compound  space group  theory  ε_1 at 633 nm  optical dielectric constant (imaginary part, 633 nm)
Ba2Sr2Mg3  R-3m  r2SCAN  -3.8  8.6
Ba2MgAg4In3  P-4m2  r2SCAN  -9.9  14
Hf4MoZn3  P4/mmm  r2SCAN  4.9  22
Y3Pd2  P4/mbm  r2SCAN  -4.9  16
Sr3Ag2As4  C2/m  r2SCAN+rVV10  7.9  8.6
La5MgCo2  Immm  r2SCAN  -4.9  19
Y2Sc2CBi2  I4/mmm  r2SCAN  6.3  8.6
Ca5Ag4Sn  P4/mmm  r2SCAN  -8.1  6.7
Zr6CON  P42nm  r2SCAN  2.5  14
CoSbTe  Pmn21  r2SCAN  18  23
Hf2MnIr  P4/mmm  r2SCAN  9.9  19
Y3Ta2N6  I4/mmm  r2SCAN  6.2  1.8
ScCrNi4  F-43m  r2SCAN  -8.0  19
TiRhSn  P63/mmc  r2SCAN  -0.97  17
Pd4CuIn  C2/m  r2SCAN  -7.1  16
IrPdZnGa  F-43m  r2SCAN  -3.2  13
CaCuZn  C2/m  r2SCAN  -12  17
SrPtGa  P63/mmc  r2SCAN  -6.4  11
Ba2AgAu3As4  P-4m2  r2SCAN  3.5  10
RhPd2Bi  P4/mmm  r2SCAN  3.6  34
Ti3Ni2Si4  C2/m  r2SCAN  3.0  19
La2Ir4InSi3  P-4m2  r2SCAN  2.8  16
Sr2Cu3ZnSb4  P-4m2  r2SCAN  12  9.9
Sc2AgAu  P4/mmm  r2SCAN  -2.8  5.8